DFT results

[DFT-PBEsol] NbZrS2Te2, atomically thin sheet: density of states within about 0.2 eV of the Fermi level = 0.574 states/eV per atom